| formula | space group | case | method | remark | surface energy γ [J m⁻²] |
|---|---|---|---|---|---|
| ZrNiSi | I4/mmm | (001) surface, 6.5 Å thick film | rMS-RPBEl | - | 1.95 |
| MoCo8 | I4/mmm | (100) surface, 14.9 Å film | MACE-MPA-0 (machine-learned potential) | - | 2.67 |
| VRh | Cmmm | (100) surface, 14.4 Å thick film | BEEF-vdW | doubtful: it includes the strain energy of another functional's geometry | 2.81 |
| Hf$_2$Rh$_2$In | P4/mbm | (100) surface, 11.3 Å thick film | N12 | doubtful: it includes the strain energy of another functional's geometry | 1.89 |
| ScVO3 | Pnma | (001) surface, 10.0 Å film | r2SCAN+rVV10 | - | 2.00 |
| SrIrSi | P2$_1$3 | (001) surface, 9.7 Å thick film | SOGGA | doubtful: it includes the strain energy of another functional's geometry | 1.06 |
| LaZrNbN3 | P21/m | (100) surface, 11.2 Å film | WC | doubtful: it includes the strain energy of another functional's geometry | 2.33 |
| Co$_5$Al | P-62m | (10-10) surface, 14.9 Å thick film | SevenNet-0 (machine-learned potential) | - | 2.19 |